Calculated properties

With LAK on r2SCAN geometries, we obtain for an O atom (bonded to 1 In and 2 Ga; 2.88 Å from the defect) at an O vacancy (charge +2; the missing O was bonded to 3 In and 1 Ga; nearest metals Ga at 2.2 Å, In at 2.2 Å, In at 2.3 Å, In at 2.6 Å and Ga at 3.4 Å) in amorphous InGaZnO4 (remark: such values missed their lab check; a learned potential made the glass) a quadrupole coupling C_Q of ¹⁷O of 5.81 MHz.